Computed values

Formula  Space group  System  Method  Remark  Result
tetragonal ordered HgS$_{0.25}$Se$_{0.75}$  P-4m2  -  PET-OMAD-S (machine-learned potential)  -  lowest q = 0 optical phonon frequency ν$_{opt}$ (minus sign if imaginary) 12.88 cm^-1
MgCdO2  R3m  -  LDA  -  lowest q = 0 optical phonon frequency ν$_{opt}$ (minus sign if imaginary) 84.24 cm^-1
cubic K$_{2}$HgTe  Fm-3m  -  r²SCAN  -  lowest q = 0 optical phonon frequency ν$_{opt}$ (minus sign if imaginary) 40.53 cm^-1
monoclinic InAsS  P2$_{1}$/m  -  LDA  -  lowest q = 0 optical phonon frequency ν$_{opt}$ (minus sign if imaginary) 34.11 cm^-1
hexagonal NaAgF$_{2}$  P6$_{3}$/mmc  -  GGA-PBEsol  -  lowest q = 0 optical phonon frequency ν$_{opt}$ (minus sign if imaginary) 43.69 cm^-1; mean electronic dielectric constant ε$_{∞}$ 2.940; static refractive index n(0) averaged over directions 1.714; birefringence (n$_{e}$ − n$_{o}$) -0.092
LiBaP  P4/nmm  -  GGA-PBEsol  -  lowest q = 0 optical phonon frequency ν$_{opt}$ (minus sign if imaginary) 73.16 cm^-1
cubic TiRu$_{2}$Ge  Fm-3m  +1.8% shear strain between [110] and [001]  r²SCAN  -  lowest q = 0 optical phonon frequency ν$_{opt}$ (minus sign if imaginary) 197.9 cm^-1
tetragonal Mn$_{2}$InGe  I4mm  -  PET-OMat-S (machine-learned potential)  -  lowest q = 0 optical phonon frequency ν$_{opt}$ (minus sign if imaginary) 77.66 cm^-1
Cu3Au-type PdCu$_{3}$  -  at 4.5 GPa  PET-MAD-S 1.6 (machine-learned potential)  -  lowest q = 0 optical phonon frequency ν$_{opt}$ (minus sign if imaginary) 144.3 cm^-1
orthorhombic TiSi$_{3}$C$_{4}$  Amm2  -1% biaxial strain in the (001) plane  GGA-PBEsol  -  lowest q = 0 optical phonon frequency ν$_{opt}$ (minus sign if imaginary) 178.8 cm^-1; average lattice thermal conductivity at 300 K 124.5 W m⁻¹ K⁻¹; directionally averaged lattice thermal conductivity at 300 K without isotope scattering 138.2 W m⁻¹ K⁻¹
monoclinic MnFe$_{2}$Ni$_{3}$  P2/m  -  r²SCAN  doubtful: it relaxed to a cell whose proportions differ from the given one's by over 8%  lowest q = 0 optical phonon frequency ν$_{opt}$ (minus sign if imaginary) -40.68 cm^-1
HgF2  Pnma  -  r²SCAN  -  lowest q = 0 optical phonon frequency ν$_{opt}$ (minus sign if imaginary) 39.01 cm^-1
tetragonal Y$_{2}$SbSe  P4/mmm  -  r²SCAN  -  lowest q = 0 optical phonon frequency ν$_{opt}$ (minus sign if imaginary) 69.27 cm^-1
cubic CaAg$_{5}$  F-43m  -  r²SCAN  -  lowest q = 0 optical phonon frequency ν$_{opt}$ (minus sign if imaginary) 45.74 cm^-1
hexagonal ReIr$_{3}$  P6$_{3}$/mmc  -  HSE  -  lowest q = 0 optical phonon frequency ν$_{opt}$ (minus sign if imaginary) 93.30 cm^-1
tetragonal ScIrSi$_{3}$  I4mm  -  HSE  -  lowest q = 0 optical phonon frequency ν$_{opt}$ (minus sign if imaginary) 93.96 cm^-1